{"formula": "BaZrO3", "sg": "Imma, no. 74", "xc": "r2SCAN, of the electrons alone, at long wavelengths", "refractive index n": 2.118, "birefringence Δn": 0.001}